Calculated properties

Compound & Symmetry & System & Theory & Remark & Result \\
\hline
monoclinic Ga$_{2}$O$_{3}$ & - & vacancy–N defect pair (Vac$_\text{Ga}$–N$_\text{O}$), Ga site: 4-fold O coordination, mean distance 1.84 Å, O site: 3-fold Ga coordination, mean distance 1.87 Å, net moment 1 μB (q = -1) and 0 μB (q = -2), metastable geometry for q = -2 & hybrid DFT (HSE06) & one charge is never the lowest (negative U) & (-/2-) CTL above the VBM 3.88 eV; (-/2-) CTL below the CBM 0.33 eV \\
Pb substituting for N in free-standing single-layer h-BN & - & - & rev-vdW-DF2 & such values missed their lab check & (2+/+) CTL above the VBM -1.90 eV; (+2/+1) charge transition level relative to the vacuum level -7.87 eV; (+/0) CTL above the VBM 0.95 eV; (+1/0) charge transition level relative to the vacuum level -5.03 eV; (0/-) CTL above the VBM 3.17 eV; (0/-1) charge transition level relative to the vacuum level -2.80 eV \\
rhombohedral Bi2Te3 & R-3m & interstitial Si & HSE06 + a hydrogenic model with r²SCAN's band mass & a lower state may be missing; spin-orbit coupling matters here, and is left out; this method missed its lab check & (2+/+) CTL above the VBM 0.86 eV; (2+/+) CTL below the CBM 0.00 eV; (+/0) CTL above the VBM 0.86 eV; (+/0) CTL below the CBM 0.00 eV \\
4H-SiC & P63mc & F on C's site next to a vacancy of C, on the hexagonal site of C and the quasi-cubic site of C, net spin 0 μB at charge +1 and 1 μB at charge 0, in a metastable form at charge 0 & HISS & it has rearranged away from the named sites; this method missed its lab check & (+/0) CTL above the VBM 2.68 eV; (+/0) CTL below the CBM 1.00 eV \\
Zn2SnO4 & P4122 & interstitial Pd & G0W0 from r²SCAN + r²SCAN relaxation energies & a lower state may be missing; less sure for a partly filled d or f shell; the host's gap may be too narrow; not converged with the cell's size; not checked against measurements & (+/0) CTL above the VBM 2.83 eV \\
CuAu-type In$_{0.5}$Ga$_{0.5}$As & - & Fe dopant on a Ga site, chemically ordered alloy, most stable configuration at every charge state & DD-r²SCAN & not checked against measurements & (0/-) CTL above the VBM 0.46 eV; pressure coefficient of the (0/-1) transition level relative to the valence band maximum 3 meV/GPa; ∂(E$_{CBM}$ − ε(0/-1))/∂P 97 meV/GPa \\
2H-AlN & - & Ti–S defect pair (Ti$_\text{Al}$–S$_\text{N}$), most stable configuration of each charge state & hybrid DFT (HSE06) & the pair may not be bound; not checked against measurements & (2+/+) CTL above the VBM 2.56 eV; pressure coefficient of the (+2/+1) transition level relative to the valence band maximum 8 meV/GPa; ∂(E$_{CBM}$ − ε(+2/+1))/∂P 36 meV/GPa \\
GaAl3P4 & P-43m & interstitial As, an ordered alloy & r²SCAN with HSE06 band edges & a charge may not be stable; a lower state may be missing; the guest may have taken a host atom's site; an unsure finite-size correction & (4+/+) CTL above the VBM 0.11 eV; (4+/+) CTL below the CBM 2.20 eV \\
orthorhombic hafnium oxide HfO$_{2}$ & No. 29 & W dopant on a Hf site, total spin moment of 0 μB in the -4 charge state and 1 μB in the -5 charge state & DFT (r2SCAN) & one charge is never the lowest (negative U); an unsure charge correction; one charge would lose its carrier to a band; the host itself traps this carrier about as well; this method missed its lab check & (4-/5-) CTL above the VBM 5.00 eV; (4-/5-) CTL below the CBM -0.06 eV \\
ordered Hf$_{0.5}$Zr$_{0.5}$O$_{2}$ & No. 7 & Ti–Ga defect pair (Ti$_\text{Hf}$–Ga$_\text{Hf}$), chemically ordered alloy, most stable configuration at every charge state & DD-r²SCAN & the pair may not be bound; its two charges lie on unlike sites or axes; not checked against measurements & (-/2-) CTL above the VBM 4.28 eV; pressure coefficient of the (-1/-2) transition level relative to the valence band maximum 17 meV/GPa; ∂(E$_{CBM}$ − ε(-1/-2))/∂P -3 meV/GPa \\
α-quartz GeO$_{2}$ & No. 152 & Mg dopant on a Ge site & DD-RSH-CAM & the host's gap may be too wide & (0/-) CTL above the VBM 4.04 eV; (0/-) CTL below the CBM 4.34 eV \\
wurtzite GaN & - & Ir dopant on a Ga site, most stable configuration of each charge state & hybrid DFT (HSE06) & not checked against measurements & (+/0) CTL above the VBM 1.94 eV; pressure coefficient of the (+1/0) transition level relative to the valence band maximum 4 meV/GPa; ∂(E$_{CBM}$ − ε(+1/0))/∂P 34 meV/GPa \\
oxygen interstitial (O_i) in a-In-Ga-Zn-O with In:Ga:Zn = 2:1:3 & - & at a site where it rests at charge 0 as a peroxide ion, with O bonded to Zn at 1.98 Å, Zn at 2.06 Å, Zn at 2.07 Å, and O bonded to Zn at 1.92 Å, In at 2.20 Å & DFT (r2SCAN) & a learned potential made the glass; not checked against measurements, and a related check on crystals missed; one site in one model & (0/2-) CTL above the VBM 0.46 eV \\
diamond cubic Si & Fd-3m & S on Si's site next to Sb on Si's site, net spin 0 μB at charge +1 and 1 μB at charge 0 & HISS & it has rearranged away from the named sites; depends on the cell's size; this method missed its lab check & (+/0) CTL above the VBM 1.36 eV; (+/0) CTL below the CBM 0.05 eV \\
La on Mo's site in free-standing monolayer 2H-MoSe2 & - & - & r²SCAN+rVV10 & such values missed their lab check & (+/0) CTL above the VBM -0.21 eV; (+/0) CTL below the CBM 1.79 eV; (+1/0) charge transition level relative to the vacuum level -5.79 eV; (0/-) CTL above the VBM 0.79 eV; (0/-) CTL below the CBM 0.78 eV; (0/-1) charge transition level relative to the vacuum level -4.79 eV \\
zinc-blende ZnSe & F-43m & interstitial Pd & G0W0 from r²SCAN + r²SCAN relaxation energies & a lower state may be missing; less sure for a partly filled d or f shell; the host's gap may be too narrow; not converged with the cell's size; not checked against measurements & (+/0) CTL above the VBM 0.92 eV \\
Ga3AlP4 & P-43m & interstitial Mo, an ordered alloy & hybrid DFT (HSE06) & a lower state may be missing; less sure for a partly filled d or f shell; this method missed its lab check & (2+/+) CTL above the VBM 0.49 eV; (2+/+) CTL below the CBM 1.80 eV; (+/0) CTL above the VBM 1.08 eV; (+/0) CTL below the CBM 1.20 eV \\
tetragonal O$_{4}$SiZr & No. 141 & P–Al defect pair (P$_\text{Si}$–Al$_\text{Si}$), most stable configuration of each charge state & hybrid DFT (HSE06) & the pair may not be bound; not checked against measurements & (0/2-) CTL above the VBM 5.87 eV; pressure coefficient of the (0/-2) transition level relative to the valence band maximum 26 meV/GPa; ∂(E$_{CBM}$ − ε(0/-2))/∂P 1 meV/GPa \\
cubic ordered ZnSe$_{0.25}$S$_{0.75}$ & No. 215 & Mo in an interstitial position, chemically ordered alloy & G0W0 from r²SCAN + r²SCAN relaxation energies & a lower state may be missing; less sure for a partly filled d or f shell; the host's gap may be too narrow; not converged with the cell's size; not checked against measurements & (+/0) CTL above the VBM 2.73 eV \\
monoclinic indium gallium zinc oxide InGaZnO$_{4}$ & No. 10 & vacancy–Al defect pair (Vac$_\text{Zn}$–Al$_\text{Zn}$), cation-ordered structure, total magnetic moment 1 μB for q = 0 and 0 μB for q = -1 & DFT (r2SCAN) & one charge is never the lowest (negative U); this method missed its lab check & (0/-) CTL above the VBM 0.12 eV; (0/-) CTL below the CBM 1.67 eV \\
theta-Al$_{2}$O$_{3}$ & - & F–F defect pair (F$_\text{O}$–F$_\text{O}$), most stable configuration of each charge state & hybrid DFT (HSE06) & not checked against measurements & (0/-) CTL above the VBM 6.18 eV; pressure coefficient of the (0/-1) transition level relative to the valence band maximum 18 meV/GPa; ∂(E$_{CBM}$ − ε(0/-1))/∂P 27 meV/GPa \\
cubic C & No. 227 & S-vacancy complex (Vac$_\text{C}$–S$_\text{C}$), total spin moment of 1 μB in the -1 charge state and 0 μB in the -2 charge state & HISS & this method missed its lab check & (-/2-) CTL above the VBM 5.15 eV; (-/2-) CTL below the CBM 0.87 eV \\
hafnon (HfO$_{4}$Si) & - & Ni dopant on a Hf site, most stable configuration of each charge state & DFT (r2SCAN) & not checked against measurements & (-/2-) CTL above the VBM 1.31 eV; pressure coefficient of the (-1/-2) transition level relative to the valence band maximum 30 meV/GPa; ∂(E$_{CBM}$ − ε(-1/-2))/∂P -5 meV/GPa \\
anatase (O$_{2}$Ti) & - & Zn dopant on a Ti site, total spin moment of 2 μB in the +2 charge state and 1 μB in the +1 charge state & DD-r²SCAN & the same atoms are lower as another defect; the host itself traps this carrier about as well & (2+/+) CTL above the VBM 0.79 eV; (2+/+) CTL below the CBM 3.18 eV \\